DFT results

## LiGdAl2 (space group Fm-3m)
r2SCAN results
ΔEf: -0.22 eV/atom

## monoclinic RbRuOF₄ (space group P2₁/m)
r2SCAN+rVV10 results
shear modulus G: 16 GPa
Young's modulus (Y): 40 GPa